Calculated properties

Q: What does r2SCAN+rVV10 give for a free-standing (001) film of 6 cation layers cut from antipolar orthorhombic (Pbca) HfO2 (indexed on a 10.0 × 5.2 × 5.0 Å cell, with 2 HF taken up on each face per 52 Å² cell) (remark: not checked against measurements)?
A: The average bond length d_avg of F at the surface (cation coordination number 1) is 1.91 Å, the average net Bader charge of F with 1 cation neighbor at the surface is -0.70 e, the mean bond length of surface oxygen with 3 cation neighbours is 2.08 Å, the average Bader charge of 3-fold coordinated surface O is -1.27 e, the mean bond length of surface oxygen with 4 cation neighbours is 2.19 Å and the average Bader charge of 4-fold coordinated surface O is -1.35 e.

Task: estimate the r2SCAN+rVV10 result for a freestanding ZrO2 membrane with (100) faces and 8 cation layers, derived from the tetragonal P42/nmc polymorph (indexed with a = 3.6 Å, b = 3.6 Å, c = 5.2 Å, coverage of 3 HF per 37 Å² on each surface) (remark: not checked against measurements; it may have no barrier to the lower form; sensitive to the arrangement of H; only metastable).
Answer: mean bond length of F bound to 1 cation (at the face with the higher vacuum level) 1.96 Å, mean Bader charge of F bound to 1 cation (at the face with the higher vacuum level) -0.73 e, avg. F bond length (F CN = 2, higher-E_vac side) 2.19 Å, mean Bader charge on F atoms coordinated to 2 cations on the higher-vacuum-level face -0.79 e, avg. O bond length (O CN = 3, higher-E_vac side) 2.10 Å and mean Bader charge on O atoms coordinated to 3 cations on the higher-vacuum-level face -1.30 e

Q: What does r2SCAN+rVV10 give for a free-standing (011) film of 8 cation layers cut from polar orthorhombic (Pca21) Hf0.5Zr0.5O2 (polar axis c, Hf and Zr in alternate planes, with 1 × (O replaced by 2 F) on each face per 37 Å² cell, faces named by its polarization as cut) (remark: not checked against measurements; the film left that phase as it relaxed, and what it became depends on the search)?
A: The mean bond length of F bound to 1 cation (at the polarization's positive face) is 1.91 Å, the mean Bader charge of F bound to 1 cation (at the polarization's positive face) is -0.70 e, the mean cation–F bond length for 2-coordinate F on the positively polarized surface is 2.18 Å, the average Bader charge of 2-fold coordinated F on the positive polar surface is -0.80 e, the mean cation–O bond length for 3-coordinate O on the positively polarized surface is 2.10 Å and the average Bader charge of 3-fold coordinated O on the positive polar surface is -1.29 e.